DFT results

Within ωB97M-V//ωB97X-D3(BJ), gaseous RhCp(thf) (name: (cyclopentadienyl)(tetrahydrofuran)rhodium) is found to have a Rh 4d contribution to the hole orbital after ionisation without geometry relaxation of 48 %, a C 2p contribution to the hole orbital after ionisation without geometry relaxation of 39 %, a Rh 5s contribution to the hole orbital after ionisation without geometry relaxation of 8 % and an RMS radius of the orbital vacated by vertical ionization of 1.8 angstrom.
A surface F atom (bonded to Al, and to Al of the adsorbate; 0.4 Å above the adsorbate-free surface's top heavy atom) beside intact adsorbed AlMe3 on amorphous Al2O3 with 7.2 F per nm² (coverage 0.90 per nm²) was studied in PBEsol ΔSCF on r²SCAN+rVV10 geometries (remark: its lab check passed, but had no case like this; one small patch, and a learned potential made the glass; the surface is metastable, as it has a lower form; partly dissociated, with a bond stretched by over 18%; at best metastable, as a reacted form is lower; a bond of the surface opens), where its F 1s XPS binding energy referred to the vacuum level of the surface before adsorption and calibrated to a single measured peak equals 693.64 eV.
Within PBE0-D3(BJ), the gas-phase reaction Co(MeCp)(chd) → Co(MeCp) + chd (chd: 1,3-cyclohexadiene) (remark: not checked against measurements) is found to have a bond-breaking enthalpy at 298 K of 242.3 kJ mol⁻¹ and a reaction entropy at a temperature of 298 K and a pressure of 1 bar of 209 J/(mol K).
A metal with a share of the trapped electrons at interstitial H (charge -1; with two electrons trapped on metals) in amorphous gallium-zinc oxide (5:1 Ga:Zn) was studied in r2SCAN (remark: such values missed their lab check; a learned potential made the glass; some sites may ionize in a larger cell; some sites include a lasting rearrangement of the glass; most sites are probably less stable than at charge +1), where its site-averaged magnitude of the ⁷¹Ga NMR quadrupolar coupling C_Q (12 such Ga sites) equals 28.8 MHz, its minimum absolute ⁷¹Ga quadrupolar coupling constant C_Q among 12 sites where that atom is Ga equals 18.3 MHz, its highest gallium-71 quadrupolar coupling magnitude C_Q across 12 sites where the atom is gallium equals 38.2 MHz and its 1σ scatter in the magnitude of C_Q(⁷¹Ga) over 12 sites occupied by Ga equals 5.7 MHz.
Pd2In3 (P-3m1) (r2SCAN structure) was studied in r²SCAN with spin–orbit coupling + Boltzmann transport with a constant mean free path (remark: not checked against measurements), where its transverse orbital magnetoresistance ratio averaged over three axes for field times mean free path of 100 T nm equals 1.0 %, its transverse orbital magnetoresistance ratio averaged over three axes for field times mean free path of 1000 T nm equals 34 %, its orbital contribution to the longitudinal magnetoresistance at Bλ = 100 T nm, averaged over x, y and z equals 0.47 % and its orbital contribution to the longitudinal magnetoresistance at Bλ = 1000 T nm, averaged over x, y and z equals 11 %.
Within DD-PBE0, amorphous indium gallium oxide (2:1 In:Ga) with one O replaced by Cl (site: O, original bonds: In 2.08/2.14/2.15/2.40 Å, Fermi level: CBM, reference states: ½Cl2 and ½O2) (remark: a learned potential made the glass; not checked against measurements; one site in one model; includes a lasting rearrangement of the glass) is found to have a formation energy in charge state -1 of 3.51 eV.
An H atom (of a hydroxyl; nearest O at 0.969 and 2.25 Å; its O has Ga at 2.01 Å (which has 5 O), Ga at 2.10 Å (5 O), Ga at 2.17 Å (5 O)) at an O vacancy holding two H (charge +2; as one H on metal and a hydroxyl; the missing O was bonded to 1 In and 2 Ga; nearest metals Ga at 2.0 Å, In at 2.0 Å, Ga at 2.5 Å, Zn at 3.5 Å and Ga at 3.5 Å) in amorphous In-Ga-Zn oxide (In:Ga:Zn = 2:3:1) was studied in r2SCAN (remark: such values missed their lab check, which had only other elements; a learned potential made the glass), where its C_Q(²H) equals 0.287 MHz and its EFG asymmetry parameter η equals 0.03.
Within PBEsol ΔSCF on r²SCAN+rVV10 geometries, a surface Ti atom (bonded to H and 8 Si, and to C and Ga of the adsorbate; 0.1 Å above the adsorbate-free surface's top heavy atom) beside intact adsorbed GaMe3 on bare C54-TiSi2(001) (coverage 0.64 per nm²) (remark: its lab check passed, but had no case like this; the thin slab distorts; the surface is metastable, as it has a lower form; its calibration, in a metal, may not carry over; at best metastable, as a reacted form is lower) is found to have a Ti 2p3/2 core-electron binding energy (CEBE) from E_F on a scale anchored to one measured line of 453.98 eV.
The band of the antisymmetric Si-O stretch of O bonded to two Si (the higher in wavenumber of 2 such; one mode per cell) at the reacting site after the step O-H* + O-SiCl3* → (O)2SiCl2* + HCl (earlier: SiCl4 binds at O-H and loses Cl as HCl) on amorphous SiO2 slab bearing 4.1 OH per square nanometer of surface (1.5 nm² per periodic cell) was studied in r²SCAN+rVV10 (remark: one small patch, and a learned potential made the glass; the product may have lower forms), where its mean length of the bonds involved in the stretch equals 1.626 angstrom, its Cartesian spring constant between the bonded atoms along the internuclear axis equals 25.7 eV/Å² and its relative weight of the specified vibration in the band equals 77 %.
LaCoGe3 (No. 107) (r2SCAN-relaxed structure) was studied in PBEsol + Boltzmann transport with a constant mean free path (remark: not checked against measurements), where its transverse orbital magnetoresistance ratio averaged over three axes for field times mean free path of 100 T nm equals 1.1 %, its transverse orbital magnetoresistance ratio averaged over three axes for field times mean free path of 1000 T nm equals 34 %, its orbital contribution to the longitudinal magnetoresistance at Bλ = 100 T nm, averaged over x, y and z equals 0.45 % and its orbital contribution to the longitudinal magnetoresistance at Bλ = 1000 T nm, averaged over x, y and z equals 12 %.
Within DD-RSH-CAM, Si-site Sn in zircon-type HfSiO4 (remark: this charge state isn't settled) is found to have a nearest-neighbour Sn–O distance, charge state +2 of 1.85 angstrom, an off-centre displacement of the Sn atom at charge +2 of 1.12 angstrom, a nearest-neighbour Sn–O distance, charge state +1 of 1.83 angstrom, an off-centre displacement of the Sn atom at charge +1 of 0.38 angstrom, a nearest-neighbour Sn–O distance, charge state 0 of 1.87 angstrom and an off-centre displacement of the Sn atom at charge 0 of 0.00 angstrom.
Within ωB97M-V//ωB97X-D3(BJ), the gas-phase dissociative ionization e⁻ + CoCp(CO) → CoCp⁺ + CO + 2 e⁻ (remark: not checked against measurements; unsure, as CCSD(T) disagrees) is found to have a thermochemical threshold at 0 K of 8.48 eV.
the reaction Ir(EtCp)* + H* → Ir* + EtCpH* on Si-terminated IrSi(011) (axes b < a < c) (EtCpH: 1-ethylcyclopentadiene) was studied in optB88-vdW//rev-vdW-DF2 (remark: this method puts whole depositions too far uphill), where its Δ_rE for separately adsorbed species equals 0.88 eV.
A Si atom (bonded to 1 H at 1.65 Å, 1 O at 1.72 Å and 3 Si at 2.39 to 2.43 Å; bonded to the added H; 2.1 Å into the Si from the interface) at interstitial H (charge -1; 3.1 Å into the Si from the interface) in a stack of SiO2 film on the Si(001) substrate in model 2 was studied in HSE06 ΔSCF (remark: atoms' shifts narrowly missed their lab check; one small model of the interface; the frozen core made Si's shifts 12% too large in test molecules), where its Si 2p core-level shift (CLS) referenced to the same atom in the defect-free cell equals -1.02 eV.
Within PBEsol + Landauer transport, O at the asymmetric 61.9° grain boundary (1 -5 5)/(-7 -1 1) (Σ17) in bcc Mo (putative ground state, 1.41 solutes/nm²) (remark: the same calculation in r2SCAN missed its lab check on pure metals' clean boundaries; the solute changed the boundary's structure) is found to have an increase in resistance-area product over the clean boundary of 0.112 fΩ m², an ASR (area-specific resistance) of 1.01 fΩ m², a mean reflection coefficient for electrons arriving from the (1 -5 5) grain of 54.6 %, a mean reflection coefficient for electrons arriving from the (-7 -1 1) grain of 56.8 % and a Landauer conductance per unit area of 0.5511 ×10¹⁵ S/m².
Within DD-RSH-CAM, Al-site Mo in α-AlF3 (No. 167) is found to have a ZPL of the conduction-band-to-defect transition (initial charge state +1) of 8.38 eV, a reorganisation energy λ for electron capture by a centre of charge +1 of 1.59 eV, an average phonon energy for electron capture in charge state +1 of 95 meV, a lower-bound estimate of the Huang–Rhys parameter S for electron trapping in charge state +1 of 16.8, a classical barrier height E_b for radiationless electron capture at defect charge +1 of 7.23 eV and a PL peak position for radiative electron capture by the +1 charge state of 6.79 eV.